{"compound": "GdOs2Si2", "space_group": "I4/mmm", "method": "GGA-PBE", "largest atom-resolved magnetic moment [μB]": 6.98, "saturation magnetic polarisation Js [T]": 0.97, "magnitude of the spin polarization at the Fermi level [%]": 13, "energetic preference for ferromagnetism over the lowest-lying alternative ordering [meV per magnetic atom]": 0.0}
{"compound": "pyrochlore Y2V2O7", "method": "r²SCAN", "remark": "the magnetic order is undecided", "largest atom-resolved magnetic moment [μB]": 0.81}
{"compound": "VWCl6", "space_group": "P2/m", "method": "r²SCAN+U+rVV10", "largest atom-resolved magnetic moment [μB]": 1.88, "saturation magnetic polarisation Js [T]": 0.00, "energetic preference for ferromagnetism over the lowest-lying alternative ordering [meV per magnetic atom]": -5}
{"compound": "Mn2Fe2O5", "space_group": "Cmcm", "method": "r²SCAN+rVV10", "largest atom-resolved magnetic moment [μB]": 3.98, "saturation magnetic polarisation Js [T]": 0.00, "magnitude of the spin polarization at the Fermi level [%]": 100, "energetic preference for ferromagnetism over the lowest-lying alternative ordering [meV per magnetic atom]": -133}